Relaxed structures from a DFT study of CH3CCH3 adsorbed on Al/Cu-terminated θ-CuAl2(101)

They can include metastable forms and reference structures, such as a clean host or a free molecule. Learned potentials proposed many of the starting structures, and made any amorphous part.

A slab (Al48C3Cu24H6), relaxed in rev-vdW-DF2 with the first 30 atoms held:
81
Lattice="12.0884 0 0 -3.0221 11.6434 0 0 0 22.5" pbc="T T F"
Al 3.979 2.763 6
Al 10.023 2.763 6
Al 0.957 6.644 6
Al 7.001 6.644 6
Al -2.065 10.525 6
Al 3.979 10.525 6
Cu 0 1.254 6.348
Cu 6.044 1.254 6.348
Cu 3.022 5.135 6.348
Cu 9.066 5.135 6.348
Cu 0 9.016 6.348
Cu 6.044 9.016 6.348
Al 0.957 3.626 6.696
Al 7.001 3.626 6.696
Al 3.979 7.507 6.696
Al 10.023 7.507 6.696
Al 0.957 11.388 6.696
Al 7.001 11.388 6.696
Al 2.065 1.235 7.896
Al 8.11 1.235 7.896
Al -0.957 5.116 7.896
Al 5.088 5.116 7.896
Al 2.065 8.997 7.896
Al 8.11 8.997 7.896
Cu 3.022 3.607 8.244
Cu 9.066 3.607 8.244
Cu 0 7.488 8.244
Cu 6.044 7.488 8.244
Cu 3.022 11.369 8.244
Cu 9.066 11.369 8.244
Al 5.08 2.081 8.582
Al 11.117 2.08 8.585
Al 2.068 5.969 8.612
Al 8.075 5.957 8.581
Al -0.973 9.842 8.591
Al 5.077 9.853 8.591
Al 10.027 7.436 9.747
Al 0.971 3.554 9.76
Al 7.005 3.569 9.786
Al 4.006 7.478 9.759
Al 0.971 11.328 9.762
Al 7.024 11.322 9.765
Cu 3.009 2.037 10.147
Cu 9.059 2.031 10.139
Cu -0.013 5.917 10.139
Cu 3.006 9.807 10.132
Cu 9.053 9.795 10.145
Cu 6.012 5.925 10.175
Al 0.965 0.481 10.503
Al 7.039 0.465 10.486
Al 10.061 4.343 10.497
Al 4.014 4.351 10.487
Al 6.997 8.24 10.527
Al 0.958 8.263 10.492
Al 5.071 1.969 11.592
Al 1.999 5.869 11.648
Al 8.113 5.865 11.556
Al 11.084 1.977 11.651
Al 5.024 9.746 11.671
Al -0.999 9.756 11.656
Cu 3.049 0.423 12.033
Cu 9.101 0.399 12.033
Cu 0.024 4.291 12.033
Cu 3.006 8.206 12.01
Cu 9.103 8.176 12.025
Cu 6.136 4.3 12.121
Al 1.634 2.475 12.344
Al 7.721 2.461 12.345
Al -1.346 6.383 12.339
Al 4.618 6.404 12.322
Al 7.701 10.244 12.348
Al 1.665 10.283 12.351
C 5.431 5.324 13.778
H 3.743 3.933 14.008
H 7.125 6.704 14.093
C 4.525 4.432 14.602
C 6.474 6.004 14.644
H 5.107 3.644 15.118
H 7.129 5.263 15.139
H 4.016 5.017 15.394
H 5.985 6.582 15.454

A slab (Al48C3Cu24H6), relaxed in rev-vdW-DF2 with the first 30 atoms held:
81
Lattice="12.0884 0 0 -3.0221 11.6434 0 0 0 22.5" pbc="T T F"
Al 3.979 2.763 6
Al 10.023 2.763 6
Al 0.957 6.644 6
Al 7.001 6.644 6
Al -2.065 10.525 6
Al 3.979 10.525 6
Cu 0 1.254 6.348
Cu 6.044 1.254 6.348
Cu 3.022 5.135 6.348
Cu 9.066 5.135 6.348
Cu 0 9.016 6.348
Cu 6.044 9.016 6.348
Al 0.957 3.626 6.696
Al 7.001 3.626 6.696
Al 3.979 7.507 6.696
Al 10.023 7.507 6.696
Al 0.957 11.388 6.696
Al 7.001 11.388 6.696
Al 2.065 1.235 7.896
Al 8.11 1.235 7.896
Al -0.957 5.116 7.896
Al 5.088 5.116 7.896
Al 2.065 8.997 7.896
Al 8.11 8.997 7.896
Cu 3.022 3.607 8.244
Cu 9.066 3.607 8.244
Cu 0 7.488 8.244
Cu 6.044 7.488 8.244
Cu 3.022 11.369 8.244
Cu 9.066 11.369 8.244
Al 5.055 2.078 8.581
Al 11.116 2.09 8.59
Al 2.05 5.962 8.632
Al 8.078 5.966 8.589
Al -0.974 9.846 8.58
Al 5.069 9.84 8.593
Al 7.016 3.564 9.691
Al 10.026 7.45 9.744
Al 0.953 11.335 9.745
Al 7.008 11.337 9.729
Al 0.949 3.573 9.767
Al 3.988 7.449 9.783
Cu 2.984 2.047 10.141
Cu 9.057 2.055 10.143
Cu 3.003 9.816 10.126
Cu 9.059 9.811 10.128
Cu -0.051 5.929 10.167
Cu 6.051 5.936 10.229
Al 0.951 0.503 10.501
Al 7.035 0.493 10.47
Al 3.948 4.413 10.535
Al 7.066 8.237 10.487
Al 0.981 8.266 10.507
Al 9.856 4.455 10.578
Al 5.025 1.883 11.614
Al 11.082 2.009 11.634
Al -0.974 9.765 11.643
Al 2.05 5.937 11.704
Al 5.034 9.818 11.653
Cu 6.046 4.121 11.882
Cu 3.008 0.429 12.034
Cu 9.106 0.418 12.017
Cu -0.023 4.329 12.037
Cu 3.042 8.233 12.032
Cu 9.123 8.239 12.015
Al 1.647 2.542 12.342
Al 7.798 6.033 12.296
Al 1.691 10.335 12.341
Al 7.805 10.378 12.311
Al 7.753 2.478 12.352
Al -1.417 6.415 12.356
Al 5.211 7.132 12.378
C 6.461 6.432 13.818
H 5.271 4.537 13.87
H 7.485 8.292 14.41
C 5.779 5.262 14.543
C 6.959 7.434 14.858
H 6.504 4.675 15.136
H 5 5.623 15.242
H 6.126 7.832 15.469
H 7.665 6.951 15.56

A slab (Al48C3Cu24H6), relaxed in rev-vdW-DF2 with the first 30 atoms held:
81
Lattice="12.0884 0 0 -3.0221 11.6434 0 0 0 22.5" pbc="T T F"
Al 3.979 2.763 6
Al 10.023 2.763 6
Al 0.957 6.644 6
Al 7.001 6.644 6
Al -2.065 10.525 6
Al 3.979 10.525 6
Cu 0 1.254 6.348
Cu 6.044 1.254 6.348
Cu 3.022 5.135 6.348
Cu 9.066 5.135 6.348
Cu 0 9.016 6.348
Cu 6.044 9.016 6.348
Al 0.957 3.626 6.696
Al 7.001 3.626 6.696
Al 3.979 7.507 6.696
Al 10.023 7.507 6.696
Al 0.957 11.388 6.696
Al 7.001 11.388 6.696
Al 2.065 1.235 7.896
Al 8.11 1.235 7.896
Al -0.957 5.116 7.896
Al 5.088 5.116 7.896
Al 2.065 8.997 7.896
Al 8.11 8.997 7.896
Cu 3.022 3.607 8.244
Cu 9.066 3.607 8.244
Cu 0 7.488 8.244
Cu 6.044 7.488 8.244
Cu 3.022 11.369 8.244
Cu 9.066 11.369 8.244
Al 5.073 2.08 8.583
Al 11.111 2.084 8.57
Al 8.09 5.947 8.579
Al 2.044 5.969 8.585
Al -0.995 9.837 8.594
Al 5.084 9.865 8.573
Al 0.968 3.569 9.741
Al 7.014 3.558 9.747
Al 10.042 7.433 9.727
Al 0.957 11.321 9.746
Al 3.99 7.44 9.751
Al 7.017 11.35 9.799
Cu 3.021 2.035 10.142
Cu -0.01 5.918 10.138
Cu 6.029 5.902 10.147
Cu 2.983 9.801 10.129
Cu 9.052 2.032 10.151
Cu 9.038 9.81 10.191
Al 0.967 0.482 10.522
Al 7.061 0.477 10.521
Al 3.988 4.361 10.507
Al 10.029 4.382 10.49
Al 0.956 8.247 10.504
Al 7.058 8.17 10.485
Al 11.127 2.061 11.547
Al 5.028 9.706 11.494
Al 5.073 1.975 11.639
Al 8.066 5.822 11.672
Al 2.018 5.87 11.652
Al -0.999 9.743 11.653
Cu 3.052 0.418 12.024
Cu 0.043 4.31 12.026
Cu 6.056 4.29 12.039
Cu 9.139 8.099 11.987
Cu 3.035 8.173 12.019
Cu 9.164 0.491 12.139
Al 1.696 2.537 12.317
Al 7.752 2.557 12.339
Al 4.666 6.37 12.344
Al 7.653 10.066 12.322
Al 1.654 10.259 12.34
Al -1.327 6.357 12.361
C 6.992 11.225 13.784
H -0.171 0.693 13.945
H 5.144 10.092 14.232
C 11.062 0.366 14.559
C 5.919 10.703 14.726
H 10.624 1.269 15.025
H 5.4 11.537 15.234
H 8.449 11.393 15.382
H 6.372 10.079 15.521
